With DFT (r2SCAN), we obtain for LaPt$_{3}$Ge$_{2}$ (#12) a La 5d PDOS per atom integrated over occupied states of 2.1, a mean energy of the filled lanthanum 5d states measured from the Fermi level of -3.16 eV, a La 4f PDOS per atom integrated over occupied states of 0.2, a mean energy of the filled lanthanum 4f states measured from the Fermi level of -2.31 eV, a Pt 5d PDOS per atom integrated over occupied states of 9.0 and a mean energy of the filled platinum 5d states measured from the Fermi level of -3.73 eV.
Calculations on Rb$_{3}$NpGe$_{2}$O$_{8}$ (#12) with r2SCAN+U yield a mean atoms-in-molecules (AIM) charge on Rb of 0.87 e, a mean atoms-in-molecules (AIM) charge on Np of 2.81 e, a mean atoms-in-molecules (AIM) charge on Ge of 2.41 e and a mean atoms-in-molecules (AIM) charge on O of -1.28 e.